Computed values

* Sc3O [P6322, No. 182], neutral carbon interstitial, 24 atoms/cell: HSE06 hybrid DFT density of states within about 0.4 eV of the Fermi energy 0.757 states/eV per atom
* HfTiGe2O8 [Cm, No. 8], fluorine on the oxygen site (site 4 of 8), 1-in-24 replacement: RS-DDH calculated maximum bandgap in the neighbourhood of the Fermi energy 3.020 eV, calculated gap between the highest occupied and lowest unoccupied levels 2.438 eV, total spin moment per cell 1 μB, maximum spin magnetic moment on a single atom 0.717 μB